Simulation summary

formula, space group, system, theory, result
rhombohedral CoNiGe4, R-3m, -, LDA, volume 14.3 Å³ per atom
cubic ZnTiF6, Fm-3m, under biaxial strain of -3% in the (001) plane, GGA-PBEsol, "energy relative to the unstrained cell 20.65 meV/atom; mean in-plane stress, positive in tension -8.271 GPa"